Computed values

Compound  Space group  Case  Functional  Remark  Computed energy band gap [eV]
SnCsF3  Pnma  -  hybrid DFT (HSE06)  doubtful: this method may have relaxed the cell to another structure than the given one  4.64
In2Sb2S3Te3  Pm  isolated sheet, 2-layer slab  HSE06+D3(BJ)  -  0.00